Relaxed structures from a DFT study of an adlayer of SiH on Si/Ti-terminated Ti5Si3(0001)

They can include metastable forms and reference structures, such as a clean host or a free molecule. Learned potentials proposed many of the starting structures, and made any amorphous part.

A slab (H20Si56Ti54, net moment 1.1 μB), relaxed in rev-vdW-DF2 with the first 48 atoms held:
130
Lattice="12.894 0 0 -6.447 11.1665 0 0 0 25" pbc="T T F"
Si 6.447 0.807 6
Si 2.525 1.458 6
Si 10.369 1.458 6
Ti 0 1.858 6
Ti 4.838 2.793 6
Ti 8.056 2.793 6
Si 0 4.529 6
Si 3.922 5.18 6
Si 8.972 5.18 6
Ti 6.447 5.58 6
Ti -1.609 6.515 6
Ti 1.609 6.515 6
Si 6.447 8.251 6
Si -2.525 8.902 6
Si 2.525 8.902 6
Ti 0 9.303 6
Ti -4.838 10.237 6
Ti 4.838 10.237 6
Ti 4.298 0 7.276
Ti 8.596 0 7.276
Ti -2.149 3.722 7.276
Ti 2.149 3.722 7.276
Ti -4.298 7.444 7.276
Ti 4.298 7.444 7.276
Ti 1.609 0.929 8.552
Ti 11.285 0.929 8.552
Ti 6.447 1.864 8.552
Si 3.922 2.264 8.552
Si 8.972 2.264 8.552
Si 0 2.915 8.552
Ti 4.838 4.651 8.552
Ti 8.056 4.651 8.552
Ti 0 5.586 8.552
Si -2.525 5.987 8.552
Si 2.525 5.987 8.552
Si 6.447 6.637 8.552
Ti -1.609 8.373 8.552
Ti 1.609 8.373 8.552
Ti 6.447 9.308 8.552
Si -3.922 9.709 8.552
Si 3.922 9.709 8.552
Si 0 10.36 8.552
Ti 4.298 0 9.829
Ti 8.596 0 9.829
Ti -2.149 3.722 9.829
Ti 2.149 3.722 9.829
Ti -4.298 7.444 9.829
Ti 4.298 7.444 9.829
Ti 4.889 2.84 10.969
Ti -1.544 6.558 10.967
Ti 4.873 10.254 10.976
Si 6.428 0.786 11.143
Si 2.587 1.472 11.136
Si 10.357 1.473 11.066
Ti 0.023 1.821 11.074
Ti 8.036 2.818 11.137
Si -0.001 4.498 11.132
Si 3.905 5.205 11.106
Ti 6.468 5.553 11.109
Ti 1.584 6.537 11.066
Si 6.46 8.233 11.078
Si -2.546 8.92 11.096
Si 2.571 8.922 11.143
Ti 0.006 9.283 11.051
Ti -4.865 10.27 11.108
Si 9.044 5.203 11.178
Ti 8.575 0.058 12.4
Ti 2.146 3.711 12.405
Ti 10.773 3.659 12.526
Ti 4.363 7.429 12.466
Ti -4.274 7.47 12.498
Ti -2.173 11.131 12.529
Si 4.08 2.337 13.329
Si -2.274 6.021 13.336
Si 3.921 9.756 13.333
Si 2.593 6 13.423
Si -0.003 10.3 13.448
Ti 11.327 0.844 13.492
Si 0.037 2.816 13.521
Si 8.993 2.27 13.621
Ti 4.863 4.676 13.581
Si 6.508 6.633 13.586
Ti -1.669 8.387 13.623
Ti 6.357 9.301 13.557
Si -3.989 9.74 13.591
Ti 1.751 8.455 13.719
Ti 1.824 1.035 13.847
Ti 8.378 4.826 13.932
Ti 6.503 1.638 13.955
Ti 0.183 5.344 14.003
Si 2.382 3.79 14.832
Si 2.152 10.939 14.898
Si 4.284 0.353 15.032
Si -1.981 4.02 15.022
Si -3.953 7.401 14.97
Si 3.995 7.841 15.001
H 7.35 0.682 15.479
H 1.052 4.433 15.528
Si -0.09 1.363 15.619
Si 0.114 8.994 15.644
Si 6.451 5.252 15.684
Si 1.338 6.966 15.724
Si -5.446 10.439 15.673
Si 7.59 3.165 15.766
H 4.228 6.668 15.939
H 7.979 7.983 15.986
Si 10.615 0.237 16.109
Si 2.661 1.787 16.115
H 10.896 2.96 16.089
H -2.16 10.462 16.109
Si 4.343 4.154 16.185
Si 9.398 5.415 16.209
Si -1.918 7.784 16.235
Si 5.326 9.407 16.23
Si 5.394 2.098 16.298
Si -0.838 5.746 16.332
H -0.007 2.283 16.809
H 6.544 6.271 16.787
H 0.116 9.957 16.8
H -4.555 10.106 16.841
H 8.359 2.739 16.987
H 2.019 6.611 17.015
H 10.348 1.028 17.364
H 3.881 4.809 17.455
H -2.404 8.442 17.497
H 5.724 8.737 17.526
H 5.666 1.46 17.637
H 2.368 1.646 17.576
H -0.509 5.105 17.654
H 9.021 5.284 17.654

A slab (H20Si56Ti54, net moment 1.1 μB), relaxed in rev-vdW-DF2 with the first 48 atoms held:
130
Lattice="12.894 0 0 -6.447 11.1665 0 0 0 25" pbc="T T F"
Si 6.447 0.807 6
Si 2.525 1.458 6
Si 10.369 1.458 6
Ti 0 1.858 6
Ti 4.838 2.793 6
Ti 8.056 2.793 6
Si 0 4.529 6
Si 3.922 5.18 6
Si 8.972 5.18 6
Ti 6.447 5.58 6
Ti -1.609 6.515 6
Ti 1.609 6.515 6
Si 6.447 8.251 6
Si -2.525 8.902 6
Si 2.525 8.902 6
Ti 0 9.303 6
Ti -4.838 10.237 6
Ti 4.838 10.237 6
Ti 4.298 0 7.276
Ti 8.596 0 7.276
Ti -2.149 3.722 7.276
Ti 2.149 3.722 7.276
Ti -4.298 7.444 7.276
Ti 4.298 7.444 7.276
Ti 1.609 0.929 8.552
Ti 11.285 0.929 8.552
Ti 6.447 1.864 8.552
Si 3.922 2.264 8.552
Si 8.972 2.264 8.552
Si 0 2.915 8.552
Ti 4.838 4.651 8.552
Ti 8.056 4.651 8.552
Ti 0 5.586 8.552
Si -2.525 5.987 8.552
Si 2.525 5.987 8.552
Si 6.447 6.637 8.552
Ti -1.609 8.373 8.552
Ti 1.609 8.373 8.552
Ti 6.447 9.308 8.552
Si -3.922 9.709 8.552
Si 3.922 9.709 8.552
Si 0 10.36 8.552
Ti 4.298 0 9.829
Ti 8.596 0 9.829
Ti -2.149 3.722 9.829
Ti 2.149 3.722 9.829
Ti -4.298 7.444 9.829
Ti 4.298 7.444 9.829
Ti -1.537 6.557 10.944
Ti 4.902 10.274 10.94
Ti 4.906 2.832 10.956
Si 6.45 0.789 11.101
Si 10.366 1.473 11.074
Ti 0.027 1.825 11.1
Ti 8.043 2.823 11.14
Si 0.003 4.509 11.089
Si 3.909 5.191 11.102
Ti 6.467 5.553 11.14
Ti 1.591 6.545 11.099
Si 6.458 8.24 11.073
Si -2.541 8.915 11.09
Ti 0.016 9.272 11.101
Ti -4.854 10.277 11.102
Si 2.595 1.498 11.174
Si 9.04 5.219 11.185
Si 2.586 8.937 11.159
Ti 8.593 0.074 12.449
Ti -2.116 3.668 12.496
Ti 2.119 3.766 12.472
Ti 4.364 7.405 12.45
Ti -4.33 7.499 12.495
Ti -2.125 11.119 12.473
Si 4.025 2.323 13.28
Si -2.406 6.055 13.259
Si 3.993 9.749 13.263
Si 2.553 6.031 13.527
Si 0.052 10.358 13.529
Ti 11.297 0.877 13.559
Ti 6.444 1.846 13.649
Si 8.994 2.292 13.634
Si 0.044 2.876 13.563
Ti 4.823 4.655 13.647
Ti 0.011 5.601 13.604
Si 6.483 6.636 13.634
Ti -1.59 8.373 13.602
Ti 6.408 9.336 13.564
Si -3.932 9.763 13.565
Ti 1.834 8.502 13.757
Ti 1.873 1.079 13.896
Ti 8.353 4.819 13.912
Si 4.42 0.273 14.94
Si 2.447 3.692 14.939
Si -1.974 4.048 14.96
Si -3.931 7.431 14.96
Si 4.147 7.872 14.983
Si 2.443 10.826 14.98
Si 1.362 6.854 15.632
Si 0.166 8.925 15.634
Si -0.009 1.388 15.654
Si 7.713 3.057 15.695
Si 6.503 5.151 15.693
Si -5.25 10.461 15.656
H 7.954 0.39 15.94
H 4.318 6.696 15.94
H 10.933 2.973 16.024
H 1.513 4.238 15.997
H 8.035 7.978 16.022
H -2.025 10.358 15.998
Si 2.898 1.673 16.142
Si 10.884 0.169 16.218
Si 5.634 1.918 16.223
Si 4.481 3.916 16.222
Si 9.385 5.416 16.157
Si -0.715 5.707 16.203
Si -1.863 7.7 16.203
Si 5.583 9.347 16.221
H 0.107 2.325 16.827
H 2.176 6.419 16.821
H 0.2 9.852 16.82
H -4.38 10.094 16.829
H 8.551 2.637 16.872
H 6.559 6.087 16.871
H 10.471 0.896 17.471
H 5.944 1.212 17.516
H 4.027 4.539 17.514
H -0.398 4.991 17.489
H -2.326 8.331 17.49
H 6 8.624 17.476
H 2.574 1.485 17.593
H 9.094 5.249 17.617

A slab (H20Si56Ti54, net moment 1.1 μB), relaxed in rev-vdW-DF2 with the first 48 atoms held:
130
Lattice="12.894 0 0 -6.447 11.1665 0 0 0 25" pbc="T T F"
Si 6.447 0.807 6
Si 2.525 1.458 6
Si 10.369 1.458 6
Ti 0 1.858 6
Ti 4.838 2.793 6
Ti 8.056 2.793 6
Si 0 4.529 6
Si 3.922 5.18 6
Si 8.972 5.18 6
Ti 6.447 5.58 6
Ti -1.609 6.515 6
Ti 1.609 6.515 6
Si 6.447 8.251 6
Si -2.525 8.902 6
Si 2.525 8.902 6
Ti 0 9.303 6
Ti -4.838 10.237 6
Ti 4.838 10.237 6
Ti 4.298 0 7.276
Ti 8.596 0 7.276
Ti -2.149 3.722 7.276
Ti 2.149 3.722 7.276
Ti -4.298 7.444 7.276
Ti 4.298 7.444 7.276
Ti 1.609 0.929 8.552
Ti 11.285 0.929 8.552
Ti 6.447 1.864 8.552
Si 3.922 2.264 8.552
Si 8.972 2.264 8.552
Si 0 2.915 8.552
Ti 4.838 4.651 8.552
Ti 8.056 4.651 8.552
Ti 0 5.586 8.552
Si -2.525 5.987 8.552
Si 2.525 5.987 8.552
Si 6.447 6.637 8.552
Ti -1.609 8.373 8.552
Ti 1.609 8.373 8.552
Ti 6.447 9.308 8.552
Si -3.922 9.709 8.552
Si 3.922 9.709 8.552
Si 0 10.36 8.552
Ti 4.298 0 9.829
Ti 8.596 0 9.829
Ti -2.149 3.722 9.829
Ti 2.149 3.722 9.829
Ti -4.298 7.444 9.829
Ti 4.298 7.444 9.829
Ti 4.876 2.819 10.927
Ti -1.543 6.554 10.955
Ti 4.913 10.281 10.975
Si 6.445 0.778 11.1
Si 10.346 1.484 11.119
Ti 0.002 1.843 11.102
Ti 8.021 2.838 11.064
Si 0.012 4.52 11.084
Si 3.902 5.197 11.082
Si 9.021 5.23 11.119
Ti 6.458 5.539 11.112
Ti 1.602 6.556 11.125
Si 6.451 8.229 11.088
Si -2.538 8.904 11.124
Ti 0.019 9.283 11.123
Ti -4.839 10.235 11.094
Si 2.56 1.472 11.162
Si 2.593 8.959 11.189
Ti -2.153 3.735 12.397
Ti 8.603 0.083 12.511
Ti 2.125 3.787 12.487
Ti 4.343 7.437 12.48
Ti 8.554 7.457 12.487
Ti -2.098 11.055 12.537
Si 3.891 2.17 13.152
Si -2.38 6.089 13.303
Si 4.068 9.871 13.345
Ti 6.36 1.988 13.51
Si 8.876 2.385 13.503
Si 0.018 2.99 13.523
Ti 0.034 5.649 13.527
Ti 4.807 4.489 13.551
Si 2.578 6.015 13.584
Si 6.443 6.55 13.573
Ti 6.429 9.228 13.646
Si -3.938 9.72 13.558
Si 0.116 10.354 13.575
Ti 1.626 1.018 13.698
Ti 8.339 4.856 13.825
Ti -1.637 8.443 13.771
Ti 11.091 1.201 13.963
Ti 1.916 8.524 13.955
Si -2.019 3.882 14.827
Si 2.645 3.333 14.951
Si -4.006 7.335 14.955
Si 4.398 7.71 14.953
Si 2.451 11.153 15.02
Si 5.143 0.37 15.208
H 10.701 2.402 15.504
Si 7.627 3.04 15.543
Si 5.092 2.953 15.612
Si 6.367 5.066 15.579
Si -5.163 10.487 15.628
Si 0.068 1.376 15.727
Si 1.387 6.569 15.666
Si 3.056 1.129 15.848
Si 0.123 8.574 15.762
H 4.419 6.578 15.958
H 7.98 0.55 16.067
H 1.962 3.951 16.147
Si 9.333 5.209 16.098
Si -0.693 5.423 16.141
H 7.992 7.821 16.07
Si -1.972 7.37 16.24
Si 2.939 9.128 16.206
Si 5.672 9.291 16.229
Si 10.942 0.114 16.338
H -0.536 11.089 16.426
H 8.275 2.642 16.842
H 2.272 6.163 16.809
H -4.313 9.952 16.758
H 0.209 2.345 16.866
H 6.425 5.852 16.861
H 5.082 2.846 17.121
H 0.199 9.23 17.113
H 2.748 1.262 17.32
H -0.373 4.732 17.437
H 6.034 8.583 17.506
H 9.049 5.017 17.556
H -2.353 7.925 17.589
H 10.518 0.709 17.654
H 2.654 8.861 17.653

A slab (H21Si57Ti54, net moment 1.1 μB), relaxed in rev-vdW-DF2 with the first 48 atoms held:
132
Lattice="12.894 0 0 -6.447 11.1665 0 0 0 25" pbc="T T F"
Si 6.447 0.807 6
Si 2.525 1.458 6
Si 10.369 1.458 6
Ti 0 1.858 6
Ti 4.838 2.793 6
Ti 8.056 2.793 6
Si 0 4.529 6
Si 3.922 5.18 6
Si 8.972 5.18 6
Ti 6.447 5.58 6
Ti -1.609 6.515 6
Ti 1.609 6.515 6
Si 6.447 8.251 6
Si -2.525 8.902 6
Si 2.525 8.902 6
Ti 0 9.303 6
Ti -4.838 10.237 6
Ti 4.838 10.237 6
Ti 4.298 0 7.276
Ti 8.596 0 7.276
Ti -2.149 3.722 7.276
Ti 2.149 3.722 7.276
Ti -4.298 7.444 7.276
Ti 4.298 7.444 7.276
Ti 1.609 0.929 8.552
Ti 11.285 0.929 8.552
Ti 6.447 1.864 8.552
Si 3.922 2.264 8.552
Si 8.972 2.264 8.552
Si 0 2.915 8.552
Ti 4.838 4.651 8.552
Ti 8.056 4.651 8.552
Ti 0 5.586 8.552
Si -2.525 5.987 8.552
Si 2.525 5.987 8.552
Si 6.447 6.637 8.552
Ti -1.609 8.373 8.552
Ti 1.609 8.373 8.552
Ti 6.447 9.308 8.552
Si -3.922 9.709 8.552
Si 3.922 9.709 8.552
Si 0 10.36 8.552
Ti 4.298 0 9.829
Ti 8.596 0 9.829
Ti -2.149 3.722 9.829
Ti 2.149 3.722 9.829
Ti -4.298 7.444 9.829
Ti 4.298 7.444 9.829
Ti 4.895 10.282 10.95
Ti 4.905 2.839 10.96
Ti -1.55 6.543 10.955
Si 6.441 0.78 11.112
Si 10.352 1.48 11.084
Ti 0.023 1.821 11.105
Ti 8.031 2.823 11.091
Si 0.018 4.503 11.094
Si 3.916 5.197 11.089
Ti 6.462 5.57 11.108
Ti 1.594 6.539 11.113
Si 6.447 8.242 11.09
Si -2.544 8.914 11.089
Si 2.587 8.925 11.144
Ti 0.018 9.261 11.073
Ti -4.856 10.273 11.114
Si 2.603 1.487 11.166
Si 9.031 5.216 11.178
Ti 8.566 0.032 12.401
Ti -2.095 3.681 12.47
Ti 2.182 3.748 12.483
Ti 4.325 7.411 12.491
Ti -4.33 7.511 12.48
Ti -2.114 11.11 12.514
Si 4.16 2.296 13.328
Si -2.458 6.026 13.266
Si 3.987 9.793 13.265
Ti 11.335 0.917 13.539
Si 9.013 2.31 13.488
Si 0.074 2.91 13.546
Si 0.037 10.232 13.509
Ti 4.831 4.649 13.589
Ti -0.026 5.606 13.582
Si 2.531 6.012 13.563
Si 6.478 6.627 13.564
Ti -1.649 8.321 13.597
Ti 6.397 9.33 13.606
Si -3.946 9.77 13.584
Ti 1.858 8.468 13.82
Ti 1.922 1.117 13.9
Ti 8.298 4.797 13.897
Ti 6.584 1.592 13.981
Si 8.821 0.084 14.818
Si 2.462 3.68 14.943
Si -2.036 3.996 14.921
Si -4.042 7.412 14.939
Si 4.352 7.806 14.945
Si 4.421 0.243 15.003
H 7.487 0.69 15.532
Si 0.044 1.478 15.639
Si 0.045 8.822 15.622
Si 7.656 3.143 15.748
Si 6.449 5.217 15.675
Si 1.242 6.748 15.655
Si -5.269 10.539 15.663
H 10.836 2.928 15.993
H 1.486 4.224 15.969
H 4.362 6.761 16.038
H 7.922 7.965 16
Si 10.829 0.383 16.138
Si 9.341 5.394 16.131
Si 2.749 9.241 16.068
H -2.047 10.342 16.071
Si 2.912 1.676 16.178
Si 4.454 4.005 16.232
Si -0.829 5.642 16.199
Si -1.991 7.629 16.189
Si 5.485 9.518 16.185
Si 5.531 1.962 16.332
H 0.112 2.429 16.804
H 6.535 6.181 16.825
H 2.117 6.373 16.821
H 0.089 9.791 16.78
H -4.456 10.108 16.856
H 8.439 2.728 16.964
H 10.399 1.018 17.431
H 3.992 4.661 17.505
H -0.509 4.933 17.49
H -2.404 8.28 17.483
H 5.767 8.844 17.506
H 2.483 9.072 17.533
H 2.519 1.532 17.618
H 9.044 5.226 17.591
H 5.862 1.318 17.653

A slab (H21Si57Ti54, net moment 1.1 μB), relaxed in rev-vdW-DF2 with the first 48 atoms held:
132
Lattice="12.894 0 0 -6.447 11.1665 0 0 0 25" pbc="T T F"
Si 6.447 0.807 6
Si 2.525 1.458 6
Si 10.369 1.458 6
Ti 0 1.858 6
Ti 4.838 2.793 6
Ti 8.056 2.793 6
Si 0 4.529 6
Si 3.922 5.18 6
Si 8.972 5.18 6
Ti 6.447 5.58 6
Ti -1.609 6.515 6
Ti 1.609 6.515 6
Si 6.447 8.251 6
Si -2.525 8.902 6
Si 2.525 8.902 6
Ti 0 9.303 6
Ti -4.838 10.237 6
Ti 4.838 10.237 6
Ti 4.298 0 7.276
Ti 8.596 0 7.276
Ti -2.149 3.722 7.276
Ti 2.149 3.722 7.276
Ti -4.298 7.444 7.276
Ti 4.298 7.444 7.276
Ti 1.609 0.929 8.552
Ti 11.285 0.929 8.552
Ti 6.447 1.864 8.552
Si 3.922 2.264 8.552
Si 8.972 2.264 8.552
Si 0 2.915 8.552
Ti 4.838 4.651 8.552
Ti 8.056 4.651 8.552
Ti 0 5.586 8.552
Si -2.525 5.987 8.552
Si 2.525 5.987 8.552
Si 6.447 6.637 8.552
Ti -1.609 8.373 8.552
Ti 1.609 8.373 8.552
Ti 6.447 9.308 8.552
Si -3.922 9.709 8.552
Si 3.922 9.709 8.552
Si 0 10.36 8.552
Ti 4.298 0 9.829
Ti 8.596 0 9.829
Ti -2.149 3.722 9.829
Ti 2.149 3.722 9.829
Ti -4.298 7.444 9.829
Ti 4.298 7.444 9.829
Ti 4.895 2.844 10.961
Ti -1.545 6.549 10.972
Ti 4.883 10.271 10.96
Si 6.432 0.79 11.117
Si 2.594 1.468 11.132
Si 10.344 1.478 11.086
Ti 0.018 1.809 11.069
Ti 8.026 2.829 11.096
Si 0.009 4.493 11.129
Si 3.912 5.205 11.089
Ti 6.467 5.564 11.102
Ti 1.588 6.534 11.089
Si 6.456 8.236 11.095
Si -2.538 8.915 11.094
Ti 0.011 9.284 11.069
Ti -4.854 10.262 11.116
Si 9.043 5.21 11.176
Si 2.576 8.921 11.153
Ti 8.55 0.041 12.401
Ti 2.174 3.715 12.405
Ti -2.103 3.674 12.505
Ti 4.338 7.415 12.482
Ti -4.284 7.484 12.486
Ti -2.133 11.124 12.529
Si 4.124 2.324 13.33
Si -2.331 6.008 13.332
Si 3.944 9.773 13.269
Ti 11.283 0.884 13.548
Si 8.985 2.315 13.511
Si 0.058 2.809 13.486
Ti 4.888 4.653 13.539
Si 2.576 5.995 13.478
Si 0.02 10.249 13.504
Si 6.5 6.646 13.552
Ti -1.683 8.352 13.614
Ti 6.374 9.333 13.595
Si -3.96 9.749 13.59
Ti 1.885 1.064 13.845
Ti 1.808 8.439 13.828
Ti 8.322 4.825 13.913
Ti 6.536 1.621 13.98
Ti 0.128 5.324 13.961
Si 8.768 0.082 14.818
Si 2.37 3.783 14.821
Si -4.039 7.399 14.949
Si 4.315 7.798 14.934
Si 4.342 0.329 15.019
Si -2.051 3.978 14.986
H 7.464 0.732 15.546
H 1.029 4.411 15.508
Si 0.029 1.433 15.614
Si 6.428 5.259 15.67
Si -0.012 8.903 15.654
Si -5.305 10.509 15.665
Si 7.57 3.185 15.771
Si 1.166 6.851 15.763
H 4.321 6.756 16.029
H 7.884 7.969 15.966
Si 10.787 0.364 16.128
Si 2.75 1.794 16.116
H 10.819 2.921 16.061
Si 2.724 9.241 16.064
H -2.13 10.457 16.114
Si 4.332 4.157 16.159
Si 9.331 5.399 16.18
Si -2.034 7.709 16.228
Si 5.447 9.502 16.185
Si 5.398 2.101 16.304
Si -0.939 5.676 16.326
H 0.081 2.427 16.749
H 6.516 6.249 16.798
H 0.05 9.919 16.765
H -4.451 10.117 16.843
H 8.357 2.754 16.981
H 2.002 6.476 16.956
H 10.37 1.007 17.422
H 3.892 4.806 17.442
H -2.469 8.374 17.506
H 5.723 8.823 17.506
H 2.463 9.087 17.532
H 2.411 1.655 17.57
H -0.618 5.019 17.642
H 8.966 5.266 17.628
H 5.659 1.48 17.654

A slab (H21Si57Ti54, net moment 1.1 μB), relaxed in rev-vdW-DF2 with the first 48 atoms held:
132
Lattice="12.894 0 0 -6.447 11.1665 0 0 0 25" pbc="T T F"
Si 6.447 0.807 6
Si 2.525 1.458 6
Si 10.369 1.458 6
Ti 0 1.858 6
Ti 4.838 2.793 6
Ti 8.056 2.793 6
Si 0 4.529 6
Si 3.922 5.18 6
Si 8.972 5.18 6
Ti 6.447 5.58 6
Ti -1.609 6.515 6
Ti 1.609 6.515 6
Si 6.447 8.251 6
Si -2.525 8.902 6
Si 2.525 8.902 6
Ti 0 9.303 6
Ti -4.838 10.237 6
Ti 4.838 10.237 6
Ti 4.298 0 7.276
Ti 8.596 0 7.276
Ti -2.149 3.722 7.276
Ti 2.149 3.722 7.276
Ti -4.298 7.444 7.276
Ti 4.298 7.444 7.276
Ti 1.609 0.929 8.552
Ti 11.285 0.929 8.552
Ti 6.447 1.864 8.552
Si 3.922 2.264 8.552
Si 8.972 2.264 8.552
Si 0 2.915 8.552
Ti 4.838 4.651 8.552
Ti 8.056 4.651 8.552
Ti 0 5.586 8.552
Si -2.525 5.987 8.552
Si 2.525 5.987 8.552
Si 6.447 6.637 8.552
Ti -1.609 8.373 8.552
Ti 1.609 8.373 8.552
Ti 6.447 9.308 8.552
Si -3.922 9.709 8.552
Si 3.922 9.709 8.552
Si 0 10.36 8.552
Ti 4.298 0 9.829
Ti 8.596 0 9.829
Ti -2.149 3.722 9.829
Ti 2.149 3.722 9.829
Ti -4.298 7.444 9.829
Ti 4.298 7.444 9.829
Ti 4.906 2.832 10.945
Ti -1.541 6.554 10.945
Ti 4.906 10.276 10.944
Si 6.455 0.789 11.085
Si 10.358 1.472 11.085
Ti 0.022 1.827 11.111
Ti 8.038 2.828 11.111
Si 0.007 4.511 11.086
Si 3.91 5.195 11.085
Ti 6.468 5.549 11.11
Ti 1.591 6.549 11.111
Si 6.454 8.232 11.086
Si -2.537 8.917 11.085
Ti 0.021 9.271 11.11
Ti -4.856 10.271 11.111
Si 2.594 1.497 11.173
Si 9.041 5.22 11.174
Si 2.594 8.942 11.173
Ti 8.577 0.061 12.478
Ti -2.105 3.674 12.477
Ti 2.13 3.782 12.477
Ti 4.341 7.396 12.477
Ti -4.317 7.505 12.477
Ti -2.104 11.119 12.478
Si 4.021 2.32 13.259
Si -2.427 6.043 13.258
Si 4.021 9.765 13.258
Ti 11.3 0.906 13.589
Ti 6.435 1.885 13.59
Si 8.98 2.32 13.563
Si 0.053 2.891 13.561
Ti 4.854 4.627 13.588
Ti -0.013 5.606 13.591
Si 2.534 6.04 13.562
Si 6.5 6.614 13.56
Ti -1.593 8.349 13.587
Ti 6.435 9.329 13.591
Si -3.913 9.764 13.561
Si 0.054 10.335 13.562
Ti 1.89 1.088 13.882
Ti 8.336 4.811 13.882
Ti 1.891 8.532 13.881
Si 4.431 0.274 14.933
Si 2.452 3.696 14.933
Si -2.016 3.997 14.933
Si -3.996 7.42 14.932
Si 4.433 7.719 14.933
Si 2.452 11.141 14.934
Si 0.058 1.427 15.656
Si 7.712 3.059 15.657
Si 6.505 5.149 15.655
Si 1.266 6.781 15.657
Si 0.057 8.87 15.653
Si -5.183 10.502 15.656
H 7.965 0.505 16.002
H 10.869 2.923 16
H 1.516 4.227 16
H 4.423 6.647 16.002
H 7.963 7.949 16
H -2.026 10.368 16.003
Si 2.91 1.678 16.129
Si 9.357 5.401 16.128
Si 2.911 9.122 16.128
Si 10.942 0.203 16.197
Si 5.644 1.93 16.198
Si 4.493 3.925 16.195
Si -0.802 5.654 16.197
Si -1.955 7.647 16.195
Si 5.644 9.375 16.199
H 0.123 2.368 16.829
H 8.56 2.642 16.829
H 6.569 6.09 16.83
H 2.112 6.36 16.83
H 0.123 9.813 16.826
H -4.332 10.085 16.828
H 10.496 0.836 17.49
H 5.969 1.227 17.489
H 4.048 4.557 17.488
H -0.479 4.951 17.49
H -2.399 8.28 17.487
H 5.97 8.672 17.491
H 2.599 1.5 17.584
H 9.045 5.221 17.583
H 2.597 8.941 17.582

A slab (H24Si60Ti54, net moment 1.1 μB), relaxed in rev-vdW-DF2 with the first 48 atoms held:
138
Lattice="12.894 0 0 -6.447 11.1665 0 0 0 25" pbc="T T F"
Si 6.447 0.807 6
Si 2.525 1.458 6
Si 10.369 1.458 6
Ti 0 1.858 6
Ti 4.838 2.793 6
Ti 8.056 2.793 6
Si 0 4.529 6
Si 3.922 5.18 6
Si 8.972 5.18 6
Ti 6.447 5.58 6
Ti -1.609 6.515 6
Ti 1.609 6.515 6
Si 6.447 8.251 6
Si -2.525 8.902 6
Si 2.525 8.902 6
Ti 0 9.303 6
Ti -4.838 10.237 6
Ti 4.838 10.237 6
Ti 4.298 0 7.276
Ti 8.596 0 7.276
Ti -2.149 3.722 7.276
Ti 2.149 3.722 7.276
Ti -4.298 7.444 7.276
Ti 4.298 7.444 7.276
Ti 1.609 0.929 8.552
Ti 11.285 0.929 8.552
Ti 6.447 1.864 8.552
Si 3.922 2.264 8.552
Si 8.972 2.264 8.552
Si 0 2.915 8.552
Ti 4.838 4.651 8.552
Ti 8.056 4.651 8.552
Ti 0 5.586 8.552
Si -2.525 5.987 8.552
Si 2.525 5.987 8.552
Si 6.447 6.637 8.552
Ti -1.609 8.373 8.552
Ti 1.609 8.373 8.552
Ti 6.447 9.308 8.552
Si -3.922 9.709 8.552
Si 3.922 9.709 8.552
Si 0 10.36 8.552
Ti 4.298 0 9.829
Ti 8.596 0 9.829
Ti -2.149 3.722 9.829
Ti 2.149 3.722 9.829
Ti -4.298 7.444 9.829
Ti 4.298 7.444 9.829
Ti -0.003 1.82 11.012
Ti 4.857 2.8 11.045
Ti 7.989 2.829 10.981
Ti 6.446 5.573 11.05
Ti -1.579 6.507 11.028
Ti 1.586 6.533 11.023
Ti 0.023 9.247 10.989
Ti 4.888 10.28 11.008
Si 6.432 0.752 11.148
Si 2.545 1.465 11.107
Si 10.336 1.488 11.106
Si -2.529 8.894 11.071
Si 2.582 8.917 11.14
Ti -4.849 10.252 11.108
Si 0.005 4.472 11.21
Si 3.899 5.184 11.151
Si 9.002 5.214 11.193
Si 6.459 8.234 11.162
Ti 8.618 0.005 12.425
Ti -2.201 11.112 12.448
Ti 2.19 3.663 12.518
Ti 10.689 3.683 12.52
Ti 4.324 7.42 12.458
Ti -4.237 7.538 12.502
Si 8.763 2.269 13.346
Si 2.532 5.947 13.346
Si 3.972 9.673 13.325
Si 0.054 10.258 13.291
Si -0.035 2.917 13.364
Si -2.546 5.938 13.426
Si 6.517 6.681 13.384
Si 4 2.211 13.561
Ti 5.009 4.558 13.622
Ti -1.684 8.339 13.641
Ti 1.651 1.001 13.65
Si -3.955 9.742 13.677
Ti 11.107 0.993 13.785
Ti 1.697 8.391 13.782
Ti 8.077 4.63 13.858
Ti 0.081 5.466 13.936
Ti 6.431 1.476 14.129
Ti 6.366 9.209 14.073
Si 4.371 6.609 14.896
Si -1.745 10.783 14.857
Si 2.405 10.957 14.863
H 10.267 1.625 15.292
Si 9.765 3.251 15.381
Si -0.134 8.969 15.472
Si -0.105 1.724 15.642
Si 6.581 3.428 15.689
Si 6.665 5.905 15.721
Si -1.421 6.587 15.698
Si -5.215 10.653 15.653
Si 2.607 2.035 15.836
Si 1.357 4.07 15.752
Si 1.506 6.657 15.751
Si -3.032 8.396 15.813
Si 4.964 10.66 15.754
Si -1.044 4.074 15.941
Si 9.128 5.797 15.948
Si 4.158 4.003 15.986
H 2.965 6.08 16.039
Si 7.576 8.079 16.134
Si 2.611 8.929 16.109
Si 5.036 1.714 16.245
H -2.564 10.832 16.152
Si 4.892 8.318 16.271
Si 7.599 0.833 16.544
H -0.22 9.197 16.949
H 0.032 1.319 17.095
H 7.085 3.507 17.103
H 6.233 5.538 17.122
H -1.034 6.86 17.128
H -4.704 10.644 17.064
H 1.148 6.842 17.206
H -2.556 8.772 17.2
H 2.335 1.697 17.293
H 1.328 4.345 17.252
H 4.899 10.799 17.254
H -1.04 4.345 17.432
H 4.028 4.63 17.354
H 8.91 5.487 17.417
Si 9.188 2.264 17.47
H 2.106 9.172 17.498
H 0.652 10.998 17.535
H 7.511 8.278 17.627
H 5.112 1.304 17.693
H 5.175 8.052 17.72
H 10.396 1.507 17.943
H 8.753 3.161 18.583
